Calculated properties

interstitial H near the interface of SiO2 on Si0.75Ge0.25(110) strained to Si, 0.6 Å into the Si0.75Ge0.25 from interface 2, bonded to 1 O at charge +1, bonded to 1 Si at charge -1 by DFT-HSE06 (remark: one site in one model; its depth differs with its charge; this method missed its lab check) → +1/-1 CTL relative to the Si₀.₇₅Ge₀.₂₅ VBM 0.60 eV, distance below the Si₀.₇₅Ge₀.₂₅ CBM of the Fermi level at which charge states +1 and -1 have equal formation energy 0.29 eV, E(+1/-1) − EV, with EV of amorphous SiO₂ 4.47 eV, (+1/-1) charge transition level below the CBM of amorphous SiO₂ 3.00 eV